{"formula": "Sn2SiGe5", "sg": "Ima2", "xc": "PET-OMat-S (machine-learned potential)", "energy of mixing from Sn3Ge5 and Si3Ge5 in the Amm2 structure [meV/atom]": 27.82}